DFT results

Q: What does TM give for the (10-10) surface of WRu5 (P-62m) (8.2 Å film) (remark: doubtful: it includes the strain energy of another functional's geometry)?
A: The surface formation energy is 3.89 J/m2.

Task: estimate the DFT (LDA) result for the (010) surface of U2CrN3 (Immm) (3.7 Å film).
Answer: surface formation energy 2.61 J/m2

Q: What does MACE-MPA-0+D3(BJ) (machine-learned potential) give for LaSc3N2O3 (Cm)?
A: The bulk modulus B is 112 GPa.

Task: estimate the DFT-r2SCAN result for Sr4Cu4Sc3AlN4 (I4mm).
Answer: near-Fermi-level density of states (DOS, window half-width ≈ 0.4 eV) 0.272 states/eV per atom and energy of mixing ΔE_mix (reference states: SrCuAlN and SrCuScN, both in space group P4/nmm) -4.071 meV per atom

Task: estimate the DFT-HSE06 result for a (100) film of SnTe5 (about 11 Å thick, with Se for the outermost Te).
Answer: calculated band gap Eg 0.00 eV

Q: What does SevenNet-0 (machine-learned potential) give for a neutral missing Pd atom (5-fold site) in yttrium palladium rhodium germanide (Y2Pd3RhGe4) (P-4m2) (40-atom cell, chemical potentials of the pure elements)?
A: The defect formation energy is 0.98 eV.

Q: What does DFT-r2SCAN give for a neutral missing Al atom in lanthanum aluminum oxide (La3AlO) (Pm-3m) (periodic cell with 40 atoms)?
A: The near-Fermi-level density of states (DOS, window half-width ≈ 0.4 eV) is 0.705 states/eV per atom.

Task: estimate the AM05 result for a Sc-for-Zn substitution in ZnAl2O4 spinel (on 1 of 8 sublattice sites) (remark: doubtful: it includes the strain energy of another functional's geometry).
Answer: energy of substitution -1.20 eV